According to HISS, Zn replacing Hf near the interface of an amorphous HfO2 layer on amorphous In3GaZn2O8 (0.1 Å into the amorphous In3GaZn2O8 from interface 1, at a site bonded to 6 O) (remark: one site in one model; shallow levels aren't counted) has a stable charge state q at E_F = E_V (amorphous In3GaZn2O8) of 0.00 e and a thermodynamically stable charge state for E_F at the a-In3GaZn2O8 CBM of -2 e.